DFT results

Task: estimate the GGA-PBEsol result for a (110)-oriented film of CrIr4 (about 8 Å thick ({210} on the underlying cubic axes), with Au for the outermost Ir).
Answer: net moment 0.35 μB per atom

Q: What does r2SCAN+rVV10 give for tetragonal V5Mo3 in P4/mmm?
A: The density of states within about 0.2 eV of the Fermi level is 1.027 states/eV per atom.